## Sc2VAsO8 [I-4m2]
TPSS results
median optical excitation energy: 6.829 eV

## Li5CuO4 [C2/m]
TASK results
median optical excitation energy: 4.403 eV

## BaAl2B2O7 [R32]
PBEsol results
median optical excitation energy: 11.25 eV

## Lu4Te3SO3 [C2]
PBEsol results
remark: doubtful: the k-mesh, or the interpolation on it, may be too coarse
median optical excitation energy: 1.671 eV

## Cs2NiBrCl5 [I4mm], I substituting for Cl (site 1 of 2), 5% I
PBEsol results
median optical excitation energy: 1.662 eV

## La4SOSe4 [Amm2]
PBEsol results
median optical excitation energy: 4.779 eV
hole effective mass mh* harmonically averaged over directions: 0.600 m_e

## LiCu2AgCl4 [I-4]
r²SCAN0 results
median optical excitation energy: 11.39 eV

## Mg4Ag2InGaS8 [Amm2]
GW (G0W0@r²SCAN) results
median optical excitation energy: 7.964 eV

## Rh4BiP3S4 [R3]
HSE06 results
median optical excitation energy: 4.237 eV
RhBiS–RhPS mixing energy (P213 endmembers as reference): 97.71 meV per atom

## Sr3CaZr4O12 [Pm]
r2SCAN results
median optical excitation energy: 8.894 eV
SrZrO3–CaZrO3 mixing energy (Pnma endmembers as reference): 6.954 meV per atom

## Na3AsS4 [Pmn21]
r2SCAN results
median optical excitation energy: 6.951 eV

## Mg2SbAsSe6 [R3]
CAM-B3LYP results
median optical excitation energy: 8.607 eV